- amorphous In-Ga-Zn oxide (In:Ga:Zn = 10:1:1), O atom (bonded to 2 In and 1 Zn; 2.63 Å from the defect) at interstitial H (charge +1; as a hydroxyl; nearest metals In at 2.7 Å, In at 2.7 Å, In at 2.9 Å, Zn at 3.1 Å and In at 3.1 Å): LAK on r2SCAN geometries (remark: such values missed their lab check; a learned potential made the glass) quadrupole coupling C_Q of ¹⁷O 3.57 MHz
- clean aluminum (111) surface, ordered monolayer of the thiol C6HF5S (R-SH → RS* + ½ H2, R = pentafluorophenyl), grafting density 4.15 molecules/nm², 2 per simulation cell: optB88-vdW on rev-vdW-DF2 geometries (remark: not checked against measurements; a thicker slab binds a little more weakly) reaction energy per molecule (from the uncoated surface and the gas, negative if favourable) -1.54 eV
- theta-aluminium oxide [#12], complex formed by interstitial H and a Si substitutional on Al, charge 0, C1 symmetry, atom: the defect's H, with 1 Si and 1 Al as neighbours: r²SCAN bond angle Si-H-Al 108 degrees
- reaction (CH3)3CNH2* → CH3C(CH2)(CH3)NH2* + H* on Ru(0001) precovered with 1.3 COD per nm², 1.59 nm² cell, cod: 1,5-cyclooctadiene: harmonic transition-state theory on optB88-vdW//rev-vdW-DF2 (remark: the same calculation in rev-vdW-DF2 missed its lab check on clean surfaces' barriers; may be too fast, as any rise to the separated fragments isn't counted) log10 of the forward rate constant in s⁻¹ (200 °C) 4.4, log10 of the forward rate constant in s⁻¹ (300 °C) 5.8, log10 of the forward rate constant in s⁻¹ (400 °C) 6.9
- a-Ga-Zn-O (cation ratio Ga:Zn = 5:1), O atom (bonded to 3 Ga; 2.99 Å from the defect) (the higher in coupling of 2 such) at interstitial H (charge -1; as H on metal; nearest metals Ga at 1.6 Å, Zn at 1.9 Å, Ga at 3.0 Å, Ga at 3.2 Å and Ga at 3.2 Å): HSE06 on r2SCAN geometries (remark: such values missed their lab check; a learned potential made the glass; usually not the lowest form at this charge) quadrupole coupling C_Q of ¹⁷O 4.70 MHz
- bare Ta(110) surface, C atom (in C10H8Mg; bonded to H and 2 C, and to 3 Ta of the surface) of reacted MgCp2 (split into C10H8Mg (on Ta) and 2 × H (on Ta)), surface coverage 0.81 nm⁻²: r2SCAN+rVV10 (remark: other products may be lower) bond length C-H 1.17 Å, shortest bond length C-C 1.49 Å, longest bond length C-C 1.50 Å, shortest bond length C-Ta (to the surface) 2.35 Å, longest bond length C-Ta (to the surface) 2.58 Å, height above the adsorbate-free surface's top heavy atom 1.8 Å
- bare Cu(111) surface, F atom (bonded to S; F-S 1.69 Å; one of 2 alike) of intact adsorbed SF4, surface coverage 1.14 nm⁻²: RPBE ΔSCF on r2SCAN+rVV10 geometries (remark: its lab check passed, but had no case like this) core-level F 1s binding energy (from the Fermi level, calibrated to one measured line) 684.90 eV
- the first transition state in the aqueous cleavage of the Si-O bond of Si(CH2OH)(OH)2-OSiH3 (a cluster model of a low-k film or a silane's monolayer) by water (helped by H3PO4), 3 further explicit waters, etchant at 1 mol/L, associative path; at this point: Si-O forms and H transfer: ωB97M-V/SMD//B3LYP-D4 (remark: a structure keeps a stray imaginary mode) Si-O Wiberg bond order (bond to the leaving group) 0.51, intrinsic atomic orbital charge on the central Si 1.75 e, intrinsic atomic orbital charge on the leaving O -1.01 e, Si-O Wiberg bond order (forming bond) 0.48
- H-terminated diamond(111), with one H on each top C atom, ordered monolayer of the alkene C14H28 (C-H* + R-CH=CH2 → C-CH2CH2R*, R = dodecyl): optB88-vdW on rev-vdW-DF2 geometries (remark: not checked against measurements; a small difference, which magnifies errors) reaction energy per added molecule (on going from 3.65 to 4.56 per nm², negative if favourable) -2.2 eV, reaction energy per added molecule (on going from 4.56 to 5.21 per nm², negative if favourable) -1.5 eV
- amorphous In2O3 capped with amorphous HfO2, O atom (bonded to 1 H at 0.98 Å and 3 In at 2.19 to 2.28 Å; bonded to the added H; 3.1 Å into the amorphous In2O3 from the interface) at an In vacancy with added 3 H (charge +6; 3.0 Å into the amorphous In2O3 from the interface) in a stack: HSE (remark: one small model of the interface; includes a wider rearrangement of the stack; an unsure alignment) intrinsic-atomic-orbital (IAO) charge of O (ground state) -0.74 e
- organosilicate glass (SiCOH) with CH3/Si = 1/3 (Si30C10O55H30 model), reaction Si-CH3 + CH3OH → Si-OCH3 + CH4 of one molecule with one Si-CH3 bond, pre-reactive complex, one typical scissile bond (1.84 Å), attack at Si bearing 3 O and 1 C, leaving-group C attached to 3 H and 1 Si at 109°, 111° and 112° to the scissile bond: r2SCAN+rVV10 (remark: the glass is a bond-switching model) Bader charge of the attacked Si 3.16 e, Bader charge of the leaving C -0.76 e, Bader charge of the molecule's O -1.20 e, Bader charge of the transferred H 0.64 e
- reaction 19/7 Mo5Si3(s) + Mo((CH3)3CN)2(N(CH3)2)2(g) → 18/7 MoSi2(s) + Si3N4(s) + 12 MoC(s) + 15 H2(g): r2SCAN+rVV10//rev-vdW-DF2 (remark: this method missed its lab check, putting depositions too far uphill) electronic reaction energy -2.81 eV, reaction free energy with each gas at 1 bar (200 °C) -12.99 eV, reaction free energy with each gas at 1 bar (300 °C) -14.38 eV, reaction free energy with each gas at 1 bar (400 °C) -15.83 eV
- (11-20)-oriented α-AlF3, top Al atom (originally bonded to 5 F) carrying 3 HCOO (the surface has 3 F fewer), 1.39 nm² supercell: r2SCAN+rVV10 (remark: a state may be metastable) Bader charge of the Al atom 2.64 e, total Bader charge of the ligands -2.56 e, outward displacement of the Al atom 0.12 Å, length of the Al atom's shortest bond to the surface 1.80 Å, number of the Al atom's remaining bonds to the surface 3
- TiAl3 [I4/mmm], He migration by the interstitial mechanism, at the highest saddle for diffusion in three dimensions, He next to 2 Ti and 4 Al: r²SCAN Bader charge of He -0.26 e, Bader volume of He 4.6 Å³
- NH3_ads + I_ads → NH2_ads + HI_ads on mixed Al/Cu-terminated η2-CuAl(001) (b < c < a): rev-vdW-DF2 (remark: not checked against measurements) reaction energy (each species adsorbed separately) 1.38 eV
- a-InGaZnO4 model prepared by cooling at 3 K/ps, O atom (bonded to 2 In, 1 Ga and 1 Zn; 3.07 Å from the defect) at an O vacancy with one H 2.1 Å away (charge -1; as H on metal; the missing O was bonded to 2 In, 1 Ga and 1 Zn; the metals nearest to the vacant site are In at 1.3 Å, In at 2.1 Å, Ga at 2.3 Å, Zn at 2.7 Å and Ga at 3.4 Å): HSE06 on r2SCAN geometries (remark: such values missed their lab check; a learned potential made the glass; metals trap two of the electrons, and in HSE06 such forms are almost never as stable as charge +1) quadrupole coupling C_Q of ¹⁷O -3.08 MHz
- Si/Ti-terminated C54-TiSi2(131) with one Si atom 2.8 Å below the surface replaced by S, crystal axes a, b, c in order of increasing length: r2SCAN+rVV10 on rescaled rev-vdW-DF2 geometries (remark: the same calculation in rev-vdW-DF2 missed its lab check on pure metals) substitution energy (S taken from gaseous H2S minus H2, Si returned to solid Si) -0.20 eV, segregation energy (from the like site 4.6 Å deep, negative if this site is favored) 0.05 eV
- β-gallia [#12], Ag substitutional on Ga, charge 0, spin 1, on the Ga site with 6 O at a mean 2.00 Å, about Cs symmetry, nucleus: O with 2 Ga at 1.81 to 1.82 Å and 1 Ag at 2.08 Å, 2.08 Å from the atom with the most spin: HSE principal ¹⁷O hyperfine value (smallest in size) -34.6 MHz, principal ¹⁷O hyperfine value (middle in size) -34.9 MHz, principal ¹⁷O hyperfine value (largest in size) -70.2 MHz, core-polarization part of the isotropic ¹⁷O hyperfine coupling 9.03 MHz
- initially bare GaAs(110), after adsorbing 4.4 H per nm², reaction H(g) → H(surface), 1.35 nm² cell: rev-vdW-DF2//r2SCAN+rVV10 (remark: r2SCAN+rVV10 missed its lab check on metals) mean reaction energy (from zero up to this coverage) -2.49 eV
- β-Si3N4(0001) (NH2: 6.0/nm², NH: 6.0/nm²), reaction N-H* + Al2Me6 → N-Al2Me5* + CH4 (first ligand exchange), cell area 1.50 nm²: rev-vdW-DF2//r2SCAN+rVV10 (remark: r2SCAN+rVV10 missed its lab check on barriers; a lower path may exist) activation barrier (from the adsorbed state) 1.30 eV, transition-state energy (relative to the separated reactants) 0.27 eV, reverse barrier (from the adsorbed products) 1.16 eV
- disilicon dinitride oxide [#36], complex formed by a N-on-O antisite and a C substitutional on N, lowest formation energy configuration for each q: HSE (remark: not checked against measurements) relaxation volume (charge +1, Fermi level at the valence band top) -3.1 Å³, relaxation volume (charge +1, Fermi level at the conduction band bottom) 6.2 Å³
- bare Ir(111), band of the bend of CH bonded to two C, Ir and Pt (mixed with the rock of CH2 bonded to C and Ir; the 5th highest in wavenumber of 5 such; 3 modes per cell) at the reacting site after the step Pt(MeCp)Me3 → C9H15Pt* + H* (Pt(MeCp)Me3 dissociates at a C-H bond of the ring's methyl), 1.0 nm² cell: r2SCAN+rVV10 (remark: not checked against measurements; the product may have lower forms) infrared intensity (per cell, field normal to the surface) 22 km/mol
- indium(III) arsenide [#216], under equibiaxial tensile strain in the (111) plane, relaxed along the normal: r²SCAN volume change (at 24% biaxial strain) 38.6 %, volume change (at 26% biaxial strain) 42.0 %
- O_i in a-In2O3, at a site where it rests at charge 0 as a peroxide ion, with O bonded to In at 2.20 Å, In at 2.49 Å, In at 2.58 Å, In at 2.65 Å, and O bonded to In at 2.21 Å, In at 2.27 Å, In at 2.31 Å: HSE (remark: a learned potential made the glass; not checked against measurements, and a related check on crystals missed; a single hole may be bound too weakly; one site in one model; a lower form of another sort isn't counted) effective correlation energy U -1.25 eV
- Cu on the Ti sublattice at the Σ5 symmetric tilt grain boundary with (310) boundary plane and [001] tilt axis in rock-salt TiN, Ti substitutional site, 0.1 Å off the boundary plane, 1 solute/0.57 nm²: r²SCAN (remark: not checked against measurements; the solute relaxes over 1 Å off that site) segregation energy from a substitutional site in bulk TiN (negative if bound) -0.31 eV
- S vacancy near the a-HfO2/monolayer-MoS2 interface, 1.5 Å from interface 1 on the monolayer MoS2 side, 3-fold Mo-coordinated site: HSE06+D3(BJ) (remark: one site in one model; a nearby site is lower; a lower state of another sort isn't counted; a broken-symmetry spin state; this method missed its lab check) transition level above valence band of amorphous HfO2 (-1/-2) 2.81 eV, transition level below conduction band of amorphous HfO2 (-1/-2) 2.75 eV
- the reaction SiFCH3* → SiCH3* + F* on Si/Ti-terminated Ti5Si3(0001): harmonic transition-state theory on rev-vdW-DF2 (remark: this method missed its lab check on barriers; the program warned about an electronic state; the barrier may be too low, as DFT didn't follow the whole path) log10 of the forward rate constant in s⁻¹ (200 °C) 11.6, log10 of the forward rate constant in s⁻¹ (300 °C) 11.8, log10 of the forward rate constant in s⁻¹ (400 °C) 12.0, log10 of the backward rate constant in s⁻¹ (300 °C, per site at unit coverages) 3.7
- Ti2AlN [P63/mmc], interstitial Ir: r²SCAN (remark: not checked against measurements) solution energy (against bulk Ir) 0.62 eV
- a-In-Zn-O (cation ratio In:Zn = 5:1), O atom (bonded to 2 In and 2 Zn; 3.54 Å from the defect) at an O vacancy with one H 3.4 Å away (charge -1; as H on metal; the missing O was bonded to 3 In and 1 Zn; the metals nearest to the vacant site are In at 1.7 Å, In at 2.0 Å, In at 2.4 Å, In at 2.5 Å and Zn at 3.7 Å): HSE06 on r2SCAN geometries (remark: such values missed their lab check; a learned potential made the glass; the structure isn't a minimum in HSE06; it may ionize in a larger cell; metals trap two of the electrons, and in HSE06 such forms are almost never as stable as charge +1) quadrupole coupling C_Q of ¹⁷O -2.37 MHz
- anatase titania [#141], Br interstitial migration, path: the lowest for long-range travel, charge +1: GGA-PBEsol (remark: not checked against measurements) lowest principal value of the saddle's elastic dipole less the ground state's orientation average (positive if it expands the crystal) -6.5 eV, middle principal value of the saddle's elastic dipole less the ground state's orientation average (positive if it expands the crystal) 1.0 eV, highest principal value of the saddle's elastic dipole less the ground state's orientation average (positive if it expands the crystal) 16.8 eV
- H2O* → OH* + H* on Mo(110) precovered with 1.7 C6H6/nm², supercell area of 1.75 nm²: rev-vdW-DF2 (remark: this method missed its lab check on clean surfaces' barriers) activation barrier from the adsorbed reactant 0.41 eV, reverse activation barrier from the separately adsorbed products 1.79 eV
- gallium(III) nitride, complex formed by a Mn substitutional on Ga and a Cd substitutional on Ga, charge +1, spin 1, about Cs symmetry, nucleus: Ga with 4 N at 1.88 to 2.05 Å, 3.26 Å from the atom with the most spin, mean of 2 alike: PBEsol on HSE06 geometries quadrupole coupling eQVzz/h of ⁶⁹Ga 27.2 MHz, net spin on the atom (in its Voronoi cell) 0.008 electrons